the reaction Rh(hfac)(CO)2* → Rh(CF3C(O)CC(CF3)O)(CO)2* + H* on Rh(211) precovered with 5.6 Al per nm², 1.78 nm² cell, hfac: hexafluoroacetylacetonate
functional: rev-vdW-DF2
remark: the barrier may be too low, as DFT didn't follow the whole path
C-H distance in the transition state (breaking bond): 1.51 Å
magnitude of the transition state's imaginary frequency (rigid slab): 806 cm-1
net Bader charge on the adsorbate in the transition state: -2.55 e
zero-point correction to the forward barrier: -0.22 eV

H loss from CH2CH* to give CH2C* and H* on the Si-terminated (210) facet of HfSi (axis convention b < c < a)
functional: rev-vdW-DF2
remark: this method missed its lab check
activation barrier from the adsorbed reactant: 0.84 eV